DFT results

| Crystal | Symmetry | Functional | Hole effective mass m_h* harmonically averaged over directions [mₑ] |
|---|---|---|---|
| AlGaIn2Se4 | C2 | r²SCAN | 0.515 |